When the Ge_N defect (next to 1 Al and 3 Ga) in ordered Ga₂.₅Al₀.₅N₂P (space group P3) (site fraction 1/12) is calculated with r²SCAN, the lattice constant a is 5.969 Å, the unit-cell edge length c is 5.617 Å, the doped-site bond distance d_avg, averaged over the 4 nearest neighbours is 2.376 Å and the volumetric strain based on volume per atom is 4.165 %. When the neutral V_Sb defect in ordered AlAs₀.₇₅Sb₀.₂₅ (space group Amm2) (48-atom host supercell) is calculated with r²SCAN, the average nearest-neighbor outward relaxation at the defect site is -0.396 Å and the maximum atomic displacement in the host lattice is 0.526 Å. When the Te_P defect in In₄N₂PAs (space group P3m1) (site fraction 1/4) is calculated with LDA, the mean density of states in a window of roughly ±0.4 eV centred on EF is 0.116 states/eV per atom. We ran HSEsol on AlZnNb₄C₂ (space group P-6m2) and found that its mean density of states in a window of roughly ±0.4 eV centred on EF is 0.366 states/eV per atom. We ran PBEsol on the (110) surface of Ru2RhPt (space group P4mm) (3.8 Å film) and found that its calculated bandgap energy is 0.00 eV. When TiScSi (space group P4/nmm) is calculated with optPBE-vdW, the average volume per atom is 18.2 Å3/atom. We ran HISS on the (100) surface plane of K₅H₄F (space group Immm) (7.8 Å thin film) and found that its electron affinity is 0.65 eV. We ran r²SCAN on a neutral Pd vacancy (site 1 of 4) in CaMg2Pd9 (space group P4/mmm) (24-atom cell) and found that its mean density of states in a window of roughly ±0.4 eV centred on EF is 0.737 states/eV per atom.